Computed values

Q: What does transition-state theory on optB88-vdW//r2SCAN+rVV10 give for (2,4-dimethylpentadienyl)(ethylcyclopentadienyl)ruthenium adsorbed on a full inhibitor layer of pyridine (bound by pyridine → C5H4N* + ½ H2; 4.5 per nm²), less one molecule per cell, on bare TiN(100) (1.78 nm² cell, gas at 10 Pa) (remark: not checked against measurements; its electronic state is in doubt; with estimated vibrations)?
A: The log10 of the equilibrium site occupancy (fraction of sites) by the intact molecule at 250 °C, neglecting reactions is -7.5.

Task: estimate the r²SCAN result for the 14 O atoms (those within 4 Å of the defect) at an O vacancy (charge 0; the missing O was bonded to 1 In and 3 Zn; nearest metals Zn at 1.7 Å, In at 1.9 Å, Zn at 2.1 Å, Zn at 2.4 Å and Zn at 3.2 Å) in amorphous InZnO_x (In/Zn = 1/3) (remark: not checked against measurements; a learned potential made the glass; it may ionize in a larger cell).
Answer: mean O 1s binding energy shift in the initial-state approximation, relative to the same atoms without the defect 0.03 eV

Task: estimate the transition-state theory on r2SCAN+rVV10 result for the etch step (*Ge)2GeF2 + HF(g) + NH3(g) → (*Ge)GeF3 + *GeH + NH3(g) (HF breaking the Ge-Ge back bond, with NH3 as the proton's relay; once the site has reacted with 1 HF) on Ge(111), with one H on each top Ge atom (1.25 nm² cell) (remark: this method missed its lab check on barriers).
Answer: decadic logarithm of the barrier-crossing rate constant in s⁻¹ from the adsorbed state at 25 °C -11.2, decadic logarithm of the barrier-crossing rate constant in s⁻¹ from the adsorbed state at 250 °C -1.4 and decadic logarithm of the barrier-crossing rate constant in s⁻¹ from the adsorbed state at 600 °C 3.9

Task: estimate the RPBE on rescaled r2SCAN geometries result for a freestanding 4.93 nm (0001) film of hexagonal molybdenum phosphide (No. 187) (thickness 31 atomic layers, two Mo-terminated surfaces, T = 300 K, I ∥ [11-20]) (remark: not checked against measurements).
Answer: width-normalized ballistic conductance 37.5 G₀/nm, Sharvin conductance per unit area 0.585 ×10¹⁵ S/m², area-normalized ballistic conductance relative to bulk 0.969 and conductivity relative to bulk at the same constant relaxation time 0.785

Q: What does LAK + Boltzmann transport with a constant mean free path give for L12 scandium trialuminide (No. 221) (at the r2SCAN equilibrium geometry) (remark: the same calculation in r2SCAN missed its lab check)?
A: The Hall carrier density at 295 K from the absolute value of the average Hall coefficient is 27.0 ×10²² cm⁻³ and the μ_Hall/ℓ (T = 295 K, MFP ℓ in nm) is 0.175 cm²/(V s).

Q: What does RPBE ΔSCF on r2SCAN+rVV10 geometries give for a surface Si atom (bonded to 4 Ni and Si, and to Cl of the adsorbate; 0.1 Å above the adsorbate-free surface's top heavy atom) beside reacted ClF3 (split into Cl (on Si) and 3 × F (on Si)) on clean NiSi(010) surface (indexed in Pnma with b as the shortest axis) (adsorbed at a surface density of 0.89 × 10¹⁴ per cm²) (remark: its lab check passed, but had no case like this; the thin slab distorts; the surface is metastable, as it has a lower form; other products may be lower)?
A: The Si 2p3/2 BE (vs. EF, one-point calibration to experiment) is 99.82 eV and the EB(Si 2p3/2) − EB(substrate Si 2p3/2) is 0.14 eV.

Q: What does r²SCAN give for a Zn atom (bonded to 4 O; 3.99 Å from the defect) at an O vacancy holding one H (charge -1; as H on metal; the missing O was bonded to 3 In; nearest metals In at 1.9 Å, In at 2.0 Å, In at 2.4 Å, In at 2.7 Å and Zn at 4.0 Å) in amorphous InZnO_x (In/Zn = 5/1) (remark: such values missed their lab check; a learned potential made the glass; the structure isn't a minimum in HSE06; it may ionize in a larger cell; metals trap two of the electrons, and in HSE06 such forms are almost never as stable as charge +1)?
A: The C_Q(⁶⁷Zn) is -18.6 MHz and the quadrupole asymmetry parameter η is 0.47.

Task: estimate the PBEsol (partly with r2SCAN force constants) + T-matrix and Boltzmann transport result for Ce_Al in α-aluminum oxide (No. 167) ([defect] = 1×10²⁰ cm⁻³, q = +1, ignoring scattering from mobile carriers) (remark: the same calculation in r2SCAN missed its lab check on dopants that give free carriers).
Answer: mean phonon-defect scattering rate at 2 THz (mass perturbation only) 2.2 ns⁻¹, mean phonon-defect scattering rate at 3 THz (mass perturbation only) 24 ns⁻¹, mean phonon-defect scattering rate at 4 THz (mass perturbation only) 290 ns⁻¹, mean phonon-defect scattering rate at 6 THz (mass perturbation only) 99 ns⁻¹, mean phonon-defect scattering rate at 8 THz (mass perturbation only) 70 ns⁻¹ and mean phonon-defect scattering rate at 12 THz (mass perturbation only) 39 ns⁻¹

Q: What does HSE give for F_i-F_O in monoclinic hafnia (charge +1, spin 1/2, on the O site with 3 Hf at a mean 2.08 Å, about C1 symmetry, nucleus: F with 3 Hf at 2.15 to 2.43 Å and 1 F at 2.29 Å, part of the defect, 3.69 Å from the atom with the most spin) (remark: a lower, rearranged state exists; in a test radical the isotropic part was over 25% off the all-electron value)?
A: The isotropic ¹⁹F hyperfine coupling constant is -1.11 MHz and the b(¹⁹F) in A∥ = a + 2b is 1.61 MHz.

Q: What does ωB97M-V//r2SCAN+rVV10 give for the reaction Cl* + H* → HCl(g) (recombinative desorption) at the two atoms of one dimer (Si-Cl and C-H) on H/Si(001)-(2×1), H-covered everywhere but the reaction site (surface cell area 2.36 nm²) (remark: not checked against measurements)?
A: The reaction energy ΔEr to the isolated products is 3.34 eV, the pre-desorption reaction energy (to adsorbed products) is 3.01 eV and the desorption energy of the gaseous product is 0.33 eV.

Q: What does r2SCAN+rVV10//rev-vdW-DF2 give for O atom transfer from adsorbed OSiO to the Al-terminated Al3Ta(110) surface, leaving SiO* (remark: the same calculation in rev-vdW-DF2 missed its lab check; the surface itself rearranges; only an estimate, as no saddle converged; the top lies below the separated reactants or products)?
A: The energy barrier for the surface reaction from the adsorbed initial state is 0.73 eV.

Task: estimate the LAK on r2SCAN geometries result for an O atom (of a hydroxyl; neighbours Ga at 1.95 Å (which has 4 O), Zn at 2.08 Å (4 O), Zn at 2.10 Å (5 O); H at 0.992 Å; 0.99 Å from the defect) at interstitial H (charge -1; as a hydroxyl; nearest metals Ga at 2.3 Å, Ga at 2.4 Å, Zn at 2.6 Å, Zn at 2.6 Å and Zn at 2.6 Å) in amorphous mixed oxide of indium, gallium and zinc in the atomic proportions 2:1:1 (remark: such values missed their lab check; a learned potential made the glass; it may ionize in a larger cell; metals trap two of the electrons, and in HSE06 such forms are almost never as stable as charge +1).
Answer: ¹⁷O C_Q -4.67 MHz and quadrupole asymmetry parameter η 0.46

Q: What does scalar-relativistic MP2 give for an isolated system of one neutral phosphorus atom and one neutral bromine atom (lowest-energy electronic solution found, vs. two non-interacting atoms) (remark: not checked against measurements)?
A: The interaction potential at an internuclear distance of 1 Å is 100.1 eV, the interaction potential at an internuclear distance of 1.1 Å is 66.53 eV, the interaction potential at an internuclear distance of 1.2 Å is 43.01 eV, the interaction potential at an internuclear distance of 1.3 Å is 26.82 eV, the interaction potential at an internuclear distance of 1.4 Å is 15.92 eV and the interaction potential at an internuclear distance of 1.5 Å is 8.709 eV.

Task: estimate the ωB97M-V//ωB97X-D3(BJ) result for the gas-phase dissociative electron attachment e⁻ + SiH3CH2SiH2Me → SiH3CHSiH2CH3⁻ + H (parent molecule: 1,3-disilabutane) (remark: not checked against measurements).
Answer: thermochemical threshold Eth(0 K) 2.40 eV

Q: What does B2GP-PLYP-D3(BJ)//ωB97X-D3(BJ) give for the electron-attachment-induced fragmentation of vapor-phase TiOF2 into TiF2⁻ and neutral O (remark: not checked against measurements)?
A: The thermochemical threshold Eth(0 K) is 5.95 eV.

Task: estimate the B2GP-PLYP-D3(BJ)//ωB97X-D3(BJ) result for the Ta + SH dissociation channel of the isolated Ta(SH) molecule (remark: not checked against measurements; a ground state's spin is unsure; spin-contaminated; an atom's spin-orbit lowering may be too small).
Answer: bond strength (BDE, 0 K) 3.28 eV